PBEsol predicts that TaCsN2O8 [C2/m, #12] has a softest optical mode frequency at q = 0 (negative if unstable) of -156.6 1/cm, an energy at which optical absorption first reaches 10 per micrometre of 3.441 eV, a reflectance R at λ = 589 nm of 14.11 %, an index of refraction n for 589 nm light of 2.203, an optical constant k at λ = 589 nm of 0.024 and an index of refraction n for 193 nm light of 1.952.
PBEsol predicts that SrPtSi3 (strontium platinum silicide) [I4mm, #107] has a softest optical mode frequency at q = 0 (negative if unstable) of 121.4 1/cm.